At the DFT (PBEsol) level, a 2D sheet of Hf₃S₂Se₆Zr shows an ionization potential of 5.60 eV.